Simulation summary

## amorphous mixed oxide of indium, gallium and zinc in the atomic proportions 4:2:3, In atom (with a share of the trapped electrons; neighbours O at 2.13, 2.15, 2.16 and 2.37 Å; nearest metal Zn at 2.78 Å; 2.76 Å from the defect) at an O vacancy holding one H (charge -1; as H on metal; the missing O was bonded to 2 In and 2 Zn; nearest metals In at 2.1 Å, Zn at 2.2 Å, Zn at 2.3 Å, In at 2.4 Å and In at 2.8 Å)
r²SCAN results
remark: such values missed their lab check, which had only other elements; a learned potential made the glass; it may ionize in a larger cell; metals trap two of the electrons, and in HSE06 such forms are almost never as stable as charge +1
quadrupole coupling C_Q of ¹¹⁵In: 288 MHz
field-gradient asymmetry η: 0.46

## amorphous In-Ga-O with In:Ga = 1:1, In atom (bonded to 5 O at 2.06 to 2.30 Å), defect-free, quenched sample 2
LAK on r²SCAN geometries results
remark: such values missed their lab check, which had only other elements; a learned potential made the glass
quadrupole coupling C_Q of ¹¹⁵In: -305 MHz

## amorphous mixed oxide of indium, gallium and zinc in the atomic proportions 10:1:1, In atom (bonded to 6 O at 2.09 to 2.43 Å), defect-free, quenched sample 2
r²SCAN results
remark: such values missed their lab check, which had only other elements; a learned potential made the glass
quadrupole coupling C_Q of ¹¹⁵In: 190 MHz
field-gradient asymmetry η: 0.51

## amorphous InGaZnO4 (a-InGaZnO4), In atom (bonded to 6 O; 3.71 Å from the defect) at interstitial H (charge +1; as a hydroxyl; nearest metals Ga at 2.6 Å, In at 2.6 Å, Zn at 2.6 Å, Zn at 2.9 Å and Ga at 3.2 Å)
r²SCAN results
remark: such values missed their lab check, which had only other elements; a learned potential made the glass; includes a lasting rearrangement of the glass
quadrupole coupling C_Q of ¹¹⁵In: 221 MHz
field-gradient asymmetry η: 0.68

## amorphous In-Ga-Zn oxide (In:Ga:Zn = 3:2:1), In atom (bonded to 6 O; 3.79 Å from the defect) at an O vacancy (charge 0; the missing O was bonded to 3 In and 1 Ga; nearest metals Ga at 1.4 Å, In at 1.8 Å, In at 2.3 Å, In at 2.9 Å and Ga at 3.7 Å)
HSE06 on r²SCAN geometries results
remark: such values missed their lab check, which had only other elements; a learned potential made the glass; the structure isn't a minimum in HSE06
quadrupole coupling C_Q of ¹¹⁵In: 103 MHz

## amorphous mixed oxide of indium, gallium and zinc in the atomic proportions 1:1:2, In atom (bonded to 5 O; 2.84 Å from the defect) at interstitial H (charge +1; as a hydroxyl; nearest metals Ga at 2.4 Å, Ga at 2.6 Å, In at 2.8 Å, Zn at 3.1 Å and In at 3.3 Å)
HSE06 on r²SCAN geometries results
remark: such values missed their lab check, which had only other elements; a learned potential made the glass
quadrupole coupling C_Q of ¹¹⁵In: 312 MHz

## amorphous mixed oxide of indium, gallium and zinc in the atomic proportions 4:1:1, In atom (with a share of the trapped electrons; neighbours O at 2.17, 2.24, 2.39 and 2.42 Å; nearest metal In at 3.04 Å; 3.83 Å from the defect) at interstitial H (charge -1; as a hydroxyl; nearest metals Ga at 2.4 Å, In at 2.6 Å, In at 2.7 Å, In at 2.8 Å and In at 3.2 Å)
LAK on r²SCAN geometries results
remark: such values missed their lab check, which had only other elements; a learned potential made the glass; metals trap two of the electrons, and in HSE06 such forms are almost never as stable as charge +1; includes a lasting rearrangement of the glass; the sign means little, as η is near 1
quadrupole coupling C_Q of ¹¹⁵In: 230 MHz
field-gradient asymmetry η: 0.95

## amorphous In-Ga-O with In:Ga = 3:1, In atom (bonded to 6 O at 2.11 to 2.51 Å), defect-free, quenched sample 1
HSE06 on r²SCAN geometries results
remark: such values missed their lab check, which had only other elements; a learned potential made the glass
quadrupole coupling C_Q of ¹¹⁵In: 265 MHz